Calculated properties

With DFT-r2SCAN, we obtain for a neutral vacant oxygen site (VO) in rutile-type O2Rh (supercell size: 24 atoms) a mean outward shift of the defect site's first shell of neighbours of -0.056 Å and a largest shift of a host atom of 0.066 Å. With DFT-r2SCAN, we obtain for Cu2TlSe2 (space group I4/mmm) a density of states within about 0.2 eV of the Fermi level of 0.451 states/eV per atom.